crystal	symmetry	case	theory	remark	electron affinity [eV]
C12H9I2N3Pb (20-1)	Cc	top layer H, then H and C2I, from the bulk band edges	r2SCAN+rVV10	-	3.64
Al2(SeO3)3	P63/m	(10-10) surface, ending in O over Se and 2 O, from the bulk band edges	DFT-r2SCAN	-	2.96
As1 Ga4 P3 (110)	P-43m	top layer Ga2AsP, then Ga2P2, from the bulk band edges	DFT-HSE06	-	3.67
mercury cadmium telluride HgCdTe2	R3m	(01-18) surface plane, top layer HgTe (out of HgCdTe2), then HgCdTe2, from the bulk band edges	r2SCAN+rVV10	-	5.15
C12H10Dy2O16 (100)	P-1	top layer H, then H, HO (out of DyCHO3), O (out of HO), H (out of HO), O, DyCO2 (out of DyCHO3), H and 2 C, from the bulk band edges	r2SCAN+rVV10	4f levels left out	2.19
C20H26O16Zn2 (001)	P-1	top layer 2 H, then O, from the bulk band edges	DFT-HSE06	-	2.83
strontium molybdenum fluoride SrMoF6	R-3	(0001) surface plane, top layer Sr, then 3 F, from the bulk band edges	r2SCAN+U	-	4.10
CuAu-ordered Ga2AsP (112)	-	top layer Ga2AsP, then Ga2AsP, from the bulk band edges	DFT-r2SCAN	-	3.73
CdI2-type TiCl2	P-3m1	(11-21) surface, ending in Cl over Ti, from the bulk band edges	DFT-HSE06	-	2.43
titanium tantalum oxide Ti3TaO8	P2	(001) surface plane, top layer 2 O, then Ti, Ti, 2 O, 2 O and Ti, from the bulk band edges	DFT-r2SCAN	-	4.22
Al1 Cu2 In1 S1 Se3 (01-1)	P1	top layer Cu, then S, from the bulk band edges	DFT-r2SCAN	-	4.55
Cs2KTiF6	Immm	(011) surface, ending in half a plane of K over Cs, from the bulk band edges	DFT-HSE06	The ionisation energy lies outside the usual range, so it may be wrong	-0.90